| crystal | space group | functional | avg. distance from In to its 5 NNs [angstrom] |
|---|---|---|---|
| Ga₃AlIn₂Sb₆ | Cm | r²SCAN | 3.032 |